Calculated properties

| compound | space group | system | theory | remark | result |
|---|---|---|---|---|---|
| wurtzite zinc(II) oxide | - | S_{O}–Vac_{Zn}, charge -2, atom: S with 3 Zn at 2.24 to 2.25 Å, part of the defect | PBEsol ΔSCF on r2SCAN geometries | such values missed their lab check, which had only other elements | core-level S 2p binding-energy shift (relative to S on O's site at charge 0) -1.23 eV |
| molybdenite (molybdenum(IV) sulfide) | P6_3/mmc, hexagonal | H_{i}, 2H polytype, at the measured lattice, charge -1, atom: S with 3 Mo at 2.39 to 2.41 Å, 4.5 Å from the defect | HSE06 ΔSCF on r2SCAN geometries | such values missed their lab check, which had only other elements | core-level S 2p binding-energy shift (relative to the perfect crystal) -0.52 eV |
| α-quartz silicon dioxide | - | S_{O}–F_{i}, charge +1, atom: S with 1 F at 1.63 Å and 2 Si at 2.22 to 2.23 Å, part of the defect | r2SCAN ΔSCF | such values missed their lab check, which had only other elements; less sure, as charge may have moved towards the hole | core-level S 2p binding-energy shift (relative to S on O's site at charge 0) 4.60 eV; final-state (screening) part of the S 2p shift (relative to S on O's site at charge 0) -0.15 eV |
| diamond cubic silicon | - | S_{Si}–H_{i}, charge +1, atom: S with 3 Si at 2.33 Å, part of the defect | HSE06 ΔSCF on r2SCAN geometries | such values missed their lab check, which had only other elements; one k-point can split like atoms by about 0.3 eV; less sure, as charge may have moved towards the hole | core-level S 2p binding-energy shift (relative to S on Si's site at charge 0) 0.63 eV |